First-principles data

PBE+D3(BJ) predicts that zinc-blende CdSe has a ν (Hill average) of 0.376, a longitudinal wave velocity of the polycrystalline aggregate of 3.515 km/s, a polycrystalline transverse sound velocity of 1.568 km/s and a Debye temperature ΘD from the average sound velocity of 172.2 K. As measured, CdSe (P63mc) has a Poisson's ratio of 0.37, a longitudinal speed of sound of 3.57 km/s (single crystal, low temperature, resonant Brillouin scattering) and a Debye temperature of 181 K. As measured, CdSe (hexagonal, class 6mm, P63mc) has a transverse speed of sound of 1540 m/s (piezoelectrically stiffened shear mode v4D).